| Crystal | Case | Functional | Remark | Result |
|---|---|---|---|---|
| Si-terminated tetragonal WSi2(112) with one W atom 5.1 Å below the surface replaced by Pd | - | RPBE on rescaled rev-vdW-DF2 geometries | the same calculation in rev-vdW-DF2 missed its lab check on pure metals | substitution energy of Pd for W relative to bulk Pd and bulk W 1.23 eV |
| single Ti_Si defect 5.6 Å beneath the Si-terminated ZrSi2(021) surface | axes c < a < b, Ti relaxes off the site | rev-vdW-DF2 | this method missed its lab check on pure metals | substitution energy of Ti for Si relative to bulk Ti and bulk Si 1.12 eV |
| Ir substituting for one Cu atom in the first layer of the Cu(110) surface | - | rev-vdW-DF2 | this method missed its lab check on pure metals | substitution energy of Ir for Cu relative to bulk Ir and bulk Cu 1.27 eV; E_seg (vs. equivalent site 3.7 Å deep, negative when this site is preferred) 1.03 eV |
| single Zr_Si defect 2.7 Å beneath the Si-terminated IrSi(011) surface | axes b < a < c | rev-vdW-DF2 | this method missed its lab check on pure metals; a whole plane shifted sideways, so it may depend on the slab's size | substitution energy of Zr for Si relative to bulk Zr and bulk Si -0.02 eV |
| V atom occupying an Ti site in amorphous Ti38B25N37 | mean over sites | r2SCAN | not checked against measurements; a learned potential made the glass | E_sub (vs. bulk V and bulk Ti) 0.95 eV |
| Si/Ti-terminated Ti5Si3(0001) with one outermost Si atom replaced by Sn | - | RPBE on rescaled rev-vdW-DF2 geometries | the same calculation in rev-vdW-DF2 missed its lab check on pure metals | substitution energy E_sub (Sn from solid α-Sn, Si to solid Si) 0.38 eV; E_seg (vs. equivalent site 5.1 Å deep, negative when this site is preferred) -1.21 eV |
| Pt_Ti defect at a depth of 4.6 Å in Si/Ti-terminated C54-TiSi2(131) | axes a < b < c | RPBE on rescaled rev-vdW-DF2 geometries | the same calculation in rev-vdW-DF2 missed its lab check on pure metals | substitution energy of Pt for Ti relative to bulk Pt and bulk Ti 0.80 eV |
| Pd in place of one Ti atom 4.2 Å below the TiN(100) surface | - | RPBE on rescaled rev-vdW-DF2 geometries | the same calculation in rev-vdW-DF2 missed its lab check on pure metals | substitution energy of Pd for Ti relative to bulk Pd and bulk Ti 5.91 eV |
| Pd in place of one Ru atom 2.3 Å below the stepped Ru(10-15) surface | - | rev-vdW-DF2 | this method missed its lab check on pure metals | substitution energy of Pd for Ru relative to bulk Pd and bulk Ru 0.68 eV; E_seg (vs. equivalent site 3.9 Å deep, negative when this site is preferred) 0.20 eV |
| substitutional Rh at the Ta site 3.3 Å below the Si-terminated TaSi2(10-12) surface | - | RPBE on rescaled rev-vdW-DF2 geometries | the same calculation in rev-vdW-DF2 missed its lab check on pure metals | substitution energy of Rh for Ta relative to bulk Rh and bulk Ta 0.46 eV; E_seg (vs. equivalent site 4.2 Å deep, negative when this site is preferred) -0.39 eV |
| Au atom occupying an Ru site in amorphous Ru70Ta30 | mean over sites | r2SCAN | not checked against measurements; a learned potential made the glass | E_sub (vs. bulk Au and bulk Ru) 0.81 eV |
| Ta substituting for one Si atom in the top layer of the Co/Si-terminated CoSi2(110) surface | - | RPBE on rescaled rev-vdW-DF2 geometries | the same calculation in rev-vdW-DF2 missed its lab check on pure metals | substitution energy of Ta for Si relative to bulk Ta and bulk Si 1.01 eV; E_seg (vs. equivalent site 3.8 Å deep, negative when this site is preferred) 0.55 eV |